Computed values

Formula & Space group & Method & Result \\
\hline
TiZrS2Se2 & No. 164 & PBE+D3(BJ) & ΔH_f -1.3 eV/atom \\
Si2CGe & P3m1 & PET-OMat-S (machine-learned potential) & average volume per atom 15 A^3/atom \\